First-principles data

According to r2SCAN, N at the Σ11 (113)[1-10] symmetric tilt grain boundary in fcc Au (one solute atom per 0.71 nm²) (remark: this method missed its lab check) has a segregation energy from an interstitial site in bulk Au (negative if bound) (most stable site) of -0.36 eV.